oxidation of the Ga–P bond in the GaP cluster model Ga(OH)2(H2O)-PH2 by H2O2 in aqueous solution, 3 further explicit waters, etchant at 1 mol/L, multistep oxidation by DLPNO-CCSD(T)/CBS//B3LYP-D4 plus ωB97M-V/SMD solvation (remark: this method missed its lab check; includes the metal's uptake of water; the metal may hold too few waters) → G(TS1) − ΣG(isolated reactants) at 25 °C (Ga–O bond formation and 2 H transfers) 58.9 kJ mol⁻¹, relative free energy ΔG of IM1 at 25 °C (bond still intact, new ligand other than water at the metal centre, separated reactants taken as zero) 9.3 kJ mol⁻¹, ΔG‡(TS2, H transfer) measured from the separated reactants at 25 °C 79.9 kJ mol⁻¹, Gibbs energy of the 2nd intermediate with respect to the infinitely separated reactants at 25 °C (bond retained, new group other than water coordinated to the metal) 31.8 kJ mol⁻¹, third-transition-state Gibbs energy measured from the separated reactants, for formation of the P-O bond, breaking of the Ga-P and O-O bonds and transfer of H, 25 °C 83.9 kJ mol⁻¹
HCl attack on an AlCl2(H2O)-NHAl(OH)2(H2O) cluster representing AlN with Al–N bond rupture in aqueous medium, 3 further explicit waters, etchant at 1 mol/L, its parts already together, a path on which the metal first binds the new group by ωB97M-V/SMD//B3LYP-D4 (remark: this method missed its lab check; includes the metal's uptake of water; the metal may hold too few waters; forms with a further bridge, which can be much lower, were left out) → Gibbs free energy of the first transition state (Al-Cl bond formation) relative to the separated reactants at 25 °C -10.5 kJ mol⁻¹, G_rel of the intermediate after coordination of a new non-water ligand to the metal and before bond cleavage (25 °C, reference: separated reactants) -21.3 kJ mol⁻¹, Gibbs free energy of TS2 (Al–N bond cleavage) relative to the separated reactants at 25 °C 36.6 kJ mol⁻¹, Gibbs energy ΔG of the post-reactive complex relative to the reactants at infinite separation (25 °C) -74.9 kJ mol⁻¹
the aqueous oxidation of the Ga-As bond of Ga(OH)2(H2O)-AsH2 (a cluster model of GaAs) by Cl2, 3 further explicit waters, etchant at 1 mol/L, multistep oxidation by LC-ωPBE-D3(BJ)/SMD//B3LYP-D4 (remark: this method missed its lab check; no saddle was found, so a constrained structure stands in for it; in ωB97M-V/SMD it lies below a neighboring minimum, so is no barrier from that side; includes the metal's uptake of water; the metal may hold too few waters) → relative Gibbs free energy of TS1 vs. separated reactants (As–Cl formation with Cl–Cl cleavage, 25 °C) -0.1 kJ mol⁻¹
aqueous-phase silicon–carbon bond oxidation of Si(OH)2F-CH3 (a model cluster for a low-dielectric-constant organosilicate) with H2O2 as the oxidant, 3 further explicit waters, etchant at 1 mol/L, multistep oxidation by ωB97M-V/SMD//B3LYP-D4 (remark: this method missed its lab check; in ωB97M-V/SMD it lies below a neighboring minimum, so is no barrier from that side) → free energy of TS1 (Si–O formation with H transfer) relative to the isolated reactants at 25 °C 62.8 kJ mol⁻¹
the aqueous cleavage of the In-As bond of In(OH)2(H2O)-AsH2 (a cluster model of InAs) by OH⁻, 2 further explicit waters, etchant at 1 mol/L, hydrolysis by r2SCAN-D4/SMD//B3LYP-D4 (remark: this method missed its lab check; no saddle was found, so a constrained structure stands in for it; includes the metal's uptake of water; the metal may hold too few waters) → TS1 Gibbs energy minus the sum of the isolated reactant Gibbs energies (In-O formation, In-As scission, T = 25 °C) 56.9 kJ mol⁻¹
aqueous cleavage of the Si-Si bond of SiHF-Si on an edge of a ten-atom silicon cage capped with H, as on a (100) face (a cluster model of silicon), by HF with H3O⁺, 3 further explicit waters, etchant at 1 mol/L, its parts already together, associative path by ωB97M-V/C-PCM//B3LYP-D4 (remark: this method missed its lab check; in ωB97M-V/SMD it lies below a neighboring minimum, so is no barrier from that side) → free energy of TS1 (Si–F formation with H transfer) relative to the isolated reactants at 25 °C 63.0 kJ mol⁻¹
the aqueous oxidation of the Ge-Si bond of Ge(OH)3-SiH3 (a cluster model of SiGe) by H2O2 with HCl, 3 further explicit waters, etchant at 1 mol/L, its parts already together, multistep oxidation by PBE0-D3(BJ)/SMD//B3LYP-D4 (remark: this method missed its lab check; no saddle was found, so a constrained structure stands in for it) → Gibbs energy of the first transition state relative to the separated reactants (Si-O forms, Ge-Si breaks and H transfer, 25 °C) 29.7 kJ/mol, G_rel of the 3rd TS (Si-O bond-breaking step, T = 25 °C, zero at isolated reactants) 22.0 kJ mol⁻¹
aqueous cleavage of the Si-O bond of Si(OSi(OH)3)2F-OSi(OH)3 (a cluster model of SiO2) by OH⁻, 3 further explicit waters, etchant at 1 mol/L, associative path by r2SCAN-D4/SMD//B3LYP-D4 (remark: this method missed its lab check; no saddle was found, so a constrained structure stands in for it) → Gibbs free energy of the first transition state (Si-O bond formation) relative to the separated reactants at 25 °C -1.8 kJ mol⁻¹